Computed values

r²SCAN gives LuBiO3 in Pnma a quadrupole coupling size (Bi) of 177 MHz and a highest NQR line (Bi) of 29.4 MHz.
r2SCAN+U gives MnCr2TiO6 in R3 a quadrupole coupling size (Ti) of 18.3 MHz and a highest NQR line (Ti) of 3.93 MHz.
r²SCAN predicts that TaAm<sub>3</sub>NaO<sub>6</sub> in R-3c, no. 167 has a quadrupole coupling size (Ta) of 93.7 MHz, a highest NQR line (Ta) of 18.6 MHz, a field gradient Vzz (O) of -1.04 ×10²¹ V/m², a field gradient's asymmetry (O) of 0.67, a quadrupole coupling size (O) of 0.642 MHz and a highest NQR line (O) of 0.180 MHz.
r2SCAN+rVV10 predicts that HfSrAs<sub>2</sub> in R3m, no. 160 has a quadrupole coupling size (Hf) of 534 MHz and a highest NQR line (Hf) of 114 MHz.
r²SCAN gives Fe<sub>4</sub>Zr<sub>2</sub>ScGe<sub>4</sub> in Immm, no. 71 a quadrupole coupling size (Zr) of 22.8 MHz, a highest NQR line (Zr) of 6.81 MHz, a field gradient Vzz (Fe) of -4.27 ×10²¹ V/m² and a field gradient's asymmetry (Fe) of 0.06.
r²SCAN predicts that HfCr<sub>3</sub>Cu<sub>2</sub>Se<sub>8</sub> in R-3m, no. 166 has a quadrupole coupling size (Cr) of 4.17 MHz, a highest NQR line (Cr) of 2.09 MHz, a field gradient Vzz (Hf) of 3.01 ×10²¹ V/m², a field gradient's asymmetry (Hf) of 0.00, a quadrupole coupling size (Hf) of 245 MHz and a highest NQR line (Hf) of 52.6 MHz.
r2SCAN+rVV10 predicts that NbInCsCl<sub>6</sub> in C2/c, no. 15 has a quadrupole coupling size (In) of 120 MHz, a highest NQR line (In) of 18.6 MHz, a field gradient Vzz (Nb) of 11.1 ×10²¹ V/m², a field gradient's asymmetry (Nb) of 0.18, a quadrupole coupling size (Nb) of 85.9 MHz and a highest NQR line (Nb) of 14.3 MHz.
r²SCAN predicts that KOs2O6 in Fd-3m has a quadrupole coupling size (O) of 4.44 MHz and a highest NQR line (O) of 1.31 MHz.
r2SCAN+rVV10 gives La4GeSbS2 in P2/m a quadrupole coupling size (Sb) of 31.3 MHz and a highest NQR line (Sb) of 8.57 MHz.
r2SCAN+rVV10 predicts that LaCoSn2Bi in P4/mmm has a quadrupole coupling size (Bi) of 438 MHz and a highest NQR line (Bi) of 73.0 MHz.
r²SCAN gives Zn<sub>11</sub>CrZr in C2/m, no. 12 a quadrupole coupling size (Cr) of 4.04 MHz and a highest NQR line (Cr) of 2.23 MHz.
r2SCAN+U gives NpPbTlBr<sub>6</sub> in P-31c, no. 163 a quadrupole coupling size (Br) of 82.7 MHz and a highest NQR line (Br) of 42.6 MHz.
r²SCAN predicts that SrBeTh2N4 in Cmcm has a quadrupole coupling size (Be) of 1.42 MHz, a highest NQR line (Be) of 0.717 MHz, a field gradient Vzz (Th) of 22.0 ×10²¹ V/m², a field gradient's asymmetry (Th) of 0.09, a quadrupole coupling size (Th) of 1653 MHz and a highest NQR line (Th) of 495 MHz.
r²SCAN gives Sn<sub>3</sub>Pt<sub>4</sub>CaSr<sub>2</sub> in P-4m2, no. 115 a quadrupole coupling size (Ca) of 2.83 MHz and a highest NQR line (Ca) of 0.605 MHz.
r²SCAN predicts that Al<sub>3</sub>Hf<sub>3</sub>N in Fd-3m, no. 227 has a quadrupole coupling size (N) of 0.172 MHz and a highest NQR line (N) of 0.129 MHz.
r2SCAN+rVV10 gives HfSc<sub>2</sub>Na<sub>2</sub>Se<sub>6</sub> in C2/m, no. 12 a quadrupole coupling size (Sc) of 1.95 MHz, a highest NQR line (Sc) of 0.378 MHz, a field gradient Vzz (Hf) of -2.84 ×10²¹ V/m², a field gradient's asymmetry (Hf) of 0.63, a quadrupole coupling size (Hf) of 231 MHz and a highest NQR line (Hf) of 47.5 MHz.
r²SCAN gives Cu<sub>2</sub>CeLaGe<sub>2</sub> in P-3m1, no. 164 a quadrupole coupling size (Cu) of 45.3 MHz, a highest NQR line (Cu) of 22.7 MHz, a field gradient Vzz (Ge) of -2.37 ×10²¹ V/m², a field gradient's asymmetry (Ge) of 0.00, a quadrupole coupling size (Ge) of 11.2 MHz and a highest NQR line (Ge) of 1.87 MHz.
r2SCAN+rVV10 predicts that ZnCeRbSe<sub>3</sub> in Cmcm, no. 63 has a quadrupole coupling size (Zn) of 12.8 MHz and a highest NQR line (Zn) of 3.82 MHz.
r²SCAN predicts that MgCs<sub>2</sub>H<sub>4</sub> in I4/mmm, no. 139 has a quadrupole coupling size (Mg) of 10.4 MHz and a highest NQR line (Mg) of 3.12 MHz.
r²SCAN gives PdPt6Sb in P4/mmm a quadrupole coupling size (Sb) of 35.5 MHz and a highest NQR line (Sb) of 10.7 MHz.
r²SCAN predicts that La2Ir4ZnP3 in P-4m2 has a quadrupole coupling size (Zn) of 0.534 MHz and a highest NQR line (Zn) of 0.160 MHz.
r²SCAN gives MnZn<sub>3</sub>Se<sub>4</sub> in P-43m, no. 215 a quadrupole coupling size (Mn) of 0.230 MHz, a highest NQR line (Mn) of 0.069 MHz, a field gradient Vzz (Se) of -7.21 ×10²¹ V/m² and a field gradient's asymmetry (Se) of 0.01.
r2SCAN+rVV10 gives KNaIn2Br6 in R3 a quadrupole coupling size (Na) of 0.260 MHz and a highest NQR line (Na) of 0.130 MHz.
r2SCAN+U predicts that Zn<sub>3</sub>CuRb<sub>4</sub>F<sub>12</sub> in I4/mmm, no. 139 has a quadrupole coupling size (Cu) of 154 MHz and a highest NQR line (Cu) of 77.1 MHz.
r²SCAN gives InPd<sub>8</sub>Ge<sub>2</sub> in C2/m, no. 12 a quadrupole coupling size (Ge) of 28.3 MHz and a highest NQR line (Ge) of 4.70 MHz.
r2SCAN+rVV10 gives C<sub>7</sub>NBrF<sub>4</sub> in Pna2<sub>1</sub>, no. 33 a quadrupole coupling size (Br) of 637 MHz and a highest NQR line (Br) of 320 MHz.
r²SCAN predicts that Sc<sub>2</sub>GeSb in Cmcm, no. 63 has a quadrupole coupling size (Sb) of 30.2 MHz and a highest NQR line (Sb) of 9.02 MHz.
r²SCAN gives ZnNi<sub>2</sub>Ba in R-3m, no. 166 a quadrupole coupling size (Ni) of 16.5 MHz, a highest NQR line (Ni) of 8.23 MHz, a field gradient Vzz (Zn) of 9.75 ×10²¹ V/m², a field gradient's asymmetry (Zn) of 0.00, a quadrupole coupling size (Zn) of 28.8 MHz and a highest NQR line (Zn) of 8.63 MHz.
r²SCAN predicts that NaCaSiO<sub>4</sub>H in P2<sub>1</sub>, no. 4 has a quadrupole coupling size (Ca) of 1.87 MHz, a highest NQR line (Ca) of 0.400 MHz, a field gradient Vzz (H) of 1.86 ×10²¹ V/m², a field gradient's asymmetry (H) of 0.14, a quadrupole coupling size (H) of 0.129 MHz and a highest NQR line (H) of 0.101 MHz.
r²SCAN gives MoEuO<sub>4</sub> in I4<sub>1</sub>/a, no. 88 a quadrupole coupling size (Mo) of 2.55 MHz, a highest NQR line (Mo) of 0.766 MHz, a field gradient Vzz (O) of 2.81 ×10²¹ V/m², a field gradient's asymmetry (O) of 0.21, a quadrupole coupling size (O) of 1.74 MHz and a highest NQR line (O) of 0.518 MHz.
r²SCAN gives Ga<sub>4</sub>ZnAg<sub>3</sub>Ca<sub>2</sub> in P-4m2, no. 115 a quadrupole coupling size (Zn) of 2.62 MHz and a highest NQR line (Zn) of 0.787 MHz.
r²SCAN gives Al<sub>3</sub>IrNi<sub>2</sub>Zr<sub>3</sub> in P-62m, no. 189 a quadrupole coupling size (Ni) of 22.9 MHz, a highest NQR line (Ni) of 11.5 MHz, a field gradient Vzz (Al) of 0.21 ×10²¹ V/m², a field gradient's asymmetry (Al) of 0.94, a quadrupole coupling size (Al) of 0.745 MHz and a highest NQR line (Al) of 0.199 MHz.